{"compound": "RbTiCdAs2", "space_group": "Pmmn", "method": "r2SCAN", "formation energy per atom [eV per atom]": -0.66}
{"compound": "Ni₃GaAs₃", "space_group": "R-3m", "method": "r²SCAN+rVV10", "formation energy per atom [eV per atom]": -0.10}
{"compound": "Y₄Ge", "space_group": "I4₁/amd", "method": "r2SCAN", "crystallographic density D_x [g/cm³]": 4.59, "signed distance to the hull of all other phases (positive above) [meV atom⁻¹]": 175, "cohesive energy of the solid [eV per atom]": 4.39, "DOS at E_F [per eV per atom]": 0.93}
{"compound": "W₄MnSi₂", "space_group": "Ima2", "method": "r2SCAN", "crystallographic density D_x [g/cm³]": 14.15, "signed distance to the hull of all other phases (positive above) [meV atom⁻¹]": 123, "cohesive energy of the solid [eV per atom]": 6.41, "DOS at E_F [per eV per atom]": 0.53}
{"compound": "CsZn4Fe5S12", "space_group": "P1", "method": "r2SCAN", "maximum local moment m_max [Bohr magnetons]": 3.48, "J_s [T]": 0.00, "lowest energy among non-FM spin configurations, referenced to FM [meV per magnetic atom]": -421}
{"compound": "Ca₂Cu₂Te₃", "space_group": "R-3m", "method": "r2SCAN", "crystallographic density D_x [g/cm³]": 5.34, "signed distance to the hull of all other phases (positive above) [meV atom⁻¹]": 63, "cohesive energy of the solid [eV per atom]": 3.75}
{"compound": "PbSnTe₂", "space_group": "P4/mmm", "method": "r²SCAN+rVV10", "crystallographic density D_x [g/cm³]": 7.31, "signed distance to the hull of all other phases (positive above) [meV atom⁻¹]": 8, "cohesive energy of the solid [eV per atom]": 3.27}
{"compound": "Mn₄Pd", "space_group": "I4/m", "method": "r2SCAN", "formation energy per atom [eV per atom]": -0.21}